Computed values

Formula, Symmetry, Functional, Shortest distance between two atoms [Å]
Sc3AsTe, P21/m, r2SCAN, 2.686
MnSc2C2, C2/m, r2SCAN, 1.788
Ba3MoO6, C2/m, HSE06, 1.915
MnSnAgTe3, P21/m, PBEsol, 2.718